DFT results

crystal & symmetry & method & remark & highest zone-center phonon frequency [cm-1] \\
\hline
CaCuGa₆ intermetallic & P4/mmm & MACE-MPA-0 (machine-learned potential) & without LO-TO splitting & 235 \\